Simulation summary

Crystal; Space group; System; Theory; Remark; Top optical phonon [cm⁻¹]
MoNb; No. 166; -; PET-OMat-S (machine-learned potential); without LO-TO splitting; 206
AlYN2; No. 187; -; PBE; without LO-TO splitting; 633
SnGa3; No. 8; -; PBEsol; without LO-TO splitting; 226
ScGa3Al2N6; Cm; -; PET-OMAD-S (machine-learned potential); without LO-TO splitting; 738
Hg2SeTe; No. 156; -; r2SCAN; without LO-TO splitting; 158
Fe4GeSi3; R3; -; PET-OMat-S (machine-learned potential); without LO-TO splitting; 448
ZnSiN2; P3m1; -; PET-OMAD-S (machine-learned potential); without LO-TO splitting; 1004
delta-hafnium(III) nitride; -; +1.2% isotropic strain within the (001) plane; optB88-vdW; without LO-TO splitting; 503